First-principles data

DFT-PBEsol run on HfTi2VO8 (hafnium titanium vanadium oxide) [#35] (remark: doubtful: it includes the strain energy of another functional's geometry) finished: E_f = -2.96 eV atom⁻¹
hybrid DFT (HSE06) run on Mg2CdHg3O6 (magnesium cadmium mercury oxide) [#146] finished: calculated band gap Eg = 0.73 eV
DFT-PBEsol run on Sc3AlN4 [C2/m], -2.4% biaxial strain in the (001) plane, other dimensions held finished: average nearest-neighbor distance = 2.113 angstrom, d_min(Sc–first shell) = 2.142 angstrom, longest center-to-vertex distance in the Sc coordination polyhedron = 2.229 angstrom
DFT-PBEsol run on intermetallic La3Tl [#221], under biaxial strain of +1.5% in the (001) plane finished: N(E) within ~0.2 eV of EF = 1.379 states/eV per atom, strain energy per atom = 2.134 meV per atom, mean biaxial stress (tension positive) = 0.795 GPa